Simulation summary

Q: What does SevenNet-0 (machine-learned potential) give for a carbon substitutional on nitrogen (site 5 of 8) in ordered Ge1.5Si1.5N4 in Cc, no. 9 (1 in 16)?
A: The substitution energy is 2.9 eV.

Task: estimate the DFT-LDA result for a sheet of MnFePBr in Pmm2, no. 25 (1 layer) (remark: doubtful).
Answer: work function 5.4 eV

Task: estimate the GGA-PBE result for rock-salt LaSe in Fm-3m.
Answer: lattice constant a 6.106 Å, density 6.356 g/cm³, mean distance to the nearest neighbour 3.053 Å and shortest distance between two atoms 3.053 Å
As measured, it has a = 6.067 Å (fcc).

Task: estimate the GGA-PBEsol result for a germanium substitutional on bismuth (site 2 of 3) in a sheet of In2SbBi (1 in 6).
Answer: substitution energy 0.7 eV

Q: What does GGA-PBE give for a neutral magnesium antisite on the tungsten site (4-fold site) in CdMgW2O8 in P2, no. 3 (24-atom cell) (remark: doubtful)?
A: The largest spin moment on one atom is 0.743 μB.

Task: estimate the GGA-PBEsol result for ordered Zr0.5Ti0.5O2 in I4_1/a, no. 88.
Answer: static permittivity 33
Experimentally, Zr0.5Ti0.5O2 (Pbcn) has a static permittivity of 42 (microwave range).

Q: What does GGA-PBE give for a gallium substitutional on silicon (site 1 of 8) in Ti7PtSi8 in Pm, no. 6 (1 in 16)?
A: The lattice constant a is 6.492 Å, the lattice constant b is 3.705 Å, the lattice constant c is 9.977 Å, the mean distance from the doped site to its 9 nearest neighbours is 2.650 Å and the change in volume per atom is 0.629 %.

Q: What does GGA-PBEsol give for InAlS3 in R3c (remark: doubtful: it includes the strain energy of another functional's geometry)?
A: The energy of formation is -0.8 eV per atom.

Q: What does GGA-PBE give for a sheet of MoSeTe in P-3m1, no. 164 (3 layers) (remark: doubtful)?
A: The ionization potential is 4.9 eV.

Task: estimate the GGA-PBEsol result for a copper substitutional on platinum in Mo6PtAl in Pm-3, no. 200 (1 in 4).
Answer: density of states within about 0.4 eV of the Fermi level 0.662 states/eV per atom

Q: What does rev-vdW-DF2 give for a sheet of orthorhombic As (2 layers)?
A: The ionization potential is 4.5 eV.

Task: estimate the MEAM (force field) result for the (1 1 0) face of B2 CoAl (8.0 Å film).
Answer: surface energy 1.8 J/m²

Q: What does GGA-PBE give for the (1 1 0) face of chromatite (CaCrO4) (5.2 Å film) (remark: doubtful)?
A: The electron affinity is 4.9 eV.

Q: What does GGA-PBE give for the (010) surface of Ta2O5 in Cmmm (13.0 Å film)?
A: The calculated band gap is 1.1 eV.
As measured, bulk Ta2O5 (phase not stated) has a band gap of 4.2 eV (300 K).

Q: What does DFT-LDA give for the (11-20) face of YCuTe2 in P3m1, no. 156 (6.4 Å film)?
A: The ionization potential is 4.7 eV.

Q: What does r²SCAN give for Sc2AlIn3N6 in Cm?
A: The mean electron mass is 0.21 electron masses.

Task: estimate the HSE06@PBE result for In2Ga6P6SbAs in P1, no. 1.
Answer: calculated band gap 1.4 eV

Task: estimate the GGA-PBEsol result for Y2TeO6 in R-3.
Answer: energy of formation -2.5 eV per atom

Task: estimate the HSE result for the (10-11) face of BeF2 in P6_222, no. 180 (13.3 Å film).
Answer: ionization potential 10.6 eV

Task: estimate the DFT-LDA result for a sheet of Ga3P3H2 in R3m (1 layer).
Answer: energy of formation -0.2 eV per atom

Task: estimate the GGA-PBEsol result for a neutral silicon antisite on the tellurium site in ZrSiTe in P4/nmm, no. 129 (24-atom cell, from the pure elements).
Answer: defect formation energy 1.3 eV

Q: What does GGA-PBE give for the (10-11) face of CaZn2Sb2 in P-3m1, no. 164 (13.8 Å film)?
A: The ionization potential is 3.9 eV.

Q: What does PBE+D3(BJ) give for the (0 1 0) face of InGa2N3 in Cm, no. 8 (5.0 Å film)?
A: The ionization potential is 5.0 eV.

Task: estimate the PBE+SOC result for PbSn2SSe2 in P-3m1, no. 164 (remark: doubtful: it includes the strain energy of another functional's geometry).
Answer: energy of formation -0.4 eV per atom